When BaNi9As5 (P63/mmc, No. 194) is calculated with r2SCAN, the spectral reflectance R(λ) at 450 nm is 43 %, the spectral reflectance R(λ) at 550 nm is 50 %, the spectral reflectance R(λ) at 633 nm is 55 % and the spectral reflectance R(λ) at 650 nm is 56 %. We ran r2SCAN on CoRuGaSi (F-43m, No. 216) and found that its spectral reflectance R(λ) at 450 nm is 49 %, its spectral reflectance R(λ) at 550 nm is 47 %, its spectral reflectance R(λ) at 633 nm is 48 % and its spectral reflectance R(λ) at 650 nm is 49 %. When YbGa2H2 (P-3m1, No. 164) is calculated with r2SCAN, the spectral reflectance R(λ) at 450 nm is 44 %, the spectral reflectance R(λ) at 550 nm is 43 %, the spectral reflectance R(λ) at 633 nm is 42 % and the spectral reflectance R(λ) at 650 nm is 41 %. We ran r2SCAN on SrYPdSe3 (Cmcm, No. 63) and found that its spectral reflectance R(λ) at 450 nm is 26 %, its spectral reflectance R(λ) at 550 nm is 23 %, its spectral reflectance R(λ) at 633 nm is 20 % and its spectral reflectance R(λ) at 650 nm is 20 %. We ran r2SCAN on Pt6AuB3 (P1, No. 1) and found that its spectral reflectance R(λ) at 450 nm is 50 %, its spectral reflectance R(λ) at 550 nm is 53 %, its spectral reflectance R(λ) at 633 nm is 56 % and its spectral reflectance R(λ) at 650 nm is 56 %. When Ta2Nb2C3 (C2/m, No. 12) is calculated with r2SCAN, the spectral reflectance R(λ) at 450 nm is 52 %, the spectral reflectance R(λ) at 550 nm is 50 %, the spectral reflectance R(λ) at 633 nm is 51 % and the spectral reflectance R(λ) at 650 nm is 52 %. When Sc4CuAl12 (Im-3m, No. 229) is calculated with r2SCAN, the spectral reflectance R(λ) at 450 nm is 56 %, the spectral reflectance R(λ) at 550 nm is 63 %, the spectral reflectance R(λ) at 633 nm is 61 % and the spectral reflectance R(λ) at 650 nm is 61 %. We ran r2SCAN on NbWMo (I4mm, No. 107) and found that its spectral reflectance R(λ) at 450 nm is 58 %, its spectral reflectance R(λ) at 550 nm is 55 %, its spectral reflectance R(λ) at 633 nm is 58 % and its spectral reflectance R(λ) at 650 nm is 59 %. When Zr2WIn (P4/mmm, No. 123) is calculated with r2SCAN, the spectral reflectance R(λ) at 450 nm is 52 %, the spectral reflectance R(λ) at 550 nm is 50 %, the spectral reflectance R(λ) at 633 nm is 50 % and the spectral reflectance R(λ) at 650 nm is 50 %. We ran r2SCAN on Ba2Rh2Zn (Immm, No. 71) and found that its spectral reflectance R(λ) at 450 nm is 47 %, its spectral reflectance R(λ) at 550 nm is 45 %, its spectral reflectance R(λ) at 633 nm is 49 % and its spectral reflectance R(λ) at 650 nm is 50 %. We ran r2SCAN on TiCoIn (Cmcm, No. 63) and found that its spectral reflectance R(λ) at 450 nm is 61 %, its spectral reflectance R(λ) at 550 nm is 60 %, its spectral reflectance R(λ) at 633 nm is 58 % and its spectral reflectance R(λ) at 650 nm is 57 %. When Ba2Mg4GaGe3 (P-4m2, No. 115) is calculated with r2SCAN, the spectral reflectance R(λ) at 450 nm is 47 %, the spectral reflectance R(λ) at 550 nm is 40 %, the spectral reflectance R(λ) at 633 nm is 36 % and the spectral reflectance R(λ) at 650 nm is 36 %.